Ca2MgO3 (space group P-3m1), Ca on Mg's site | the study of a defect in DD-RSH-CAM (with r2SCAN's lattice and size correction) | defect's donor level by DD-RSH-CAM, below the conduction-band bottom 6.32 eV | defect's deepest level by DD-RSH-CAM, from the nearer band edge 1.26 eV
Sb16Se21S3 (space group P-1), interstitial Y | a hydrogen-like model (on r2SCAN+rVV10's band mass) (remark: a hydrogen-like estimate) | defect's donor level by DD-RSH-CAM, below the conduction-band bottom 0.00 eV | defect's deepest level by DD-RSH-CAM, from the nearer band edge 0.02 eV
Lu₂Ge₂O₇ (lutetium pyrogermanate) (space group C2/m), lutetium-on-germanium antisite | the study of a defect in DD-RSH-CAM (with r2SCAN's lattice and size correction) | defect's donor level by DD-RSH-CAM, below the conduction-band bottom 5.03 eV | defect's acceptor level by DD-RSH-CAM, above the valence-band top 2.79 eV | defect's deepest level by DD-RSH-CAM, from the nearer band edge 2.79 eV
yttrium aluminum garnet (YAG), oxygen interstitial | the study of a defect in DD-RSH-CAM (in r2SCAN's lattice) | defect's donor level by DD-RSH-CAM, below the conduction-band bottom 5.76 eV | defect's acceptor level by DD-RSH-CAM, above the valence-band top 4.85 eV | defect's deepest level by DD-RSH-CAM, from the nearer band edge 3.30 eV